Within LAK, fcc scandium is found to have a density of states within about 0.4 eV of the Fermi level of 1.690 states/eV per atom.
Within EAM (force field), Co2NiCu (P2/m) is found to have a bulk modulus of 167 GPa.
ordered CoNiSi0.5Ge1.5 (No. 1) (2 + 2 superlattice) was studied in LDA (remark: doubtful: it includes the strain energy of another functional's geometry), where its formation energy equals -0.4 eV per atom.
Within HSE06, a two-dimensional (2D) nanosheet of ordered GaTe0.5Se0.5 (two layers, turned 180°, Te over Ga) is found to have a computed band gap of 1.7 eV.
ordered Hf0.5Zr0.5Ta0.5Nb0.5Se4 (No. 10) (1 + 1 superlattice) was studied in rev-vdW-DF2, where its formation energy equals -1.1 eV per atom.
ordered In0.5Al0.5N (No. 156) was studied in PBE, where its lattice constant a equals 3.336 Å, its lattice constant c equals 5.494 Å, its density equals 5.324 g/cm³, its mean distance to the nearest neighbour equals 1.969 Å and its mean distance from Al to its 4 nearest neighbours equals 1.973 Å.
Within PBE+D3(BJ), a sheet of MoSSe (remark: doubtful) is found to have an ionization energy of 5.2 eV.
Within PBE, Hf2 Nb1 O8 W1 (No. 1) (2 + 2 superlattice) is found to have a formation energy of -2.8 eV per atom.
ordered In0.5Ga0.5P0.5As0.5 (No. 25) was studied in MACE-MPA-0 (machine-learned potential), where its volume equals 25 Å³ per atom.
A two-dimensional (2D) nanosheet of molybdenum(IV) telluride (two layers, parallel, Te over a hollow) was studied in optB88-vdW (remark: doubtful), where its electron affinity equals 4.1 eV.
Within PBE+D3(BJ), a two-dimensional (2D) nanosheet of Bi1 Sb1 Te3 (two layers, turned 180°, Te over a deeper Te) is found to have a lattice constant a of 4.289 Å, a mean distance to the nearest neighbour of 3.053 Å, a height between the outermost atoms of 17.78 Å and a spacing of the two layers' centres of 10.27 Å.
Within LDA, a two-dimensional (2D) nanosheet of S1 Te1 W1 (two layers, parallel, S over Te) is found to have a binding energy of the two layers of 0.169 J/m².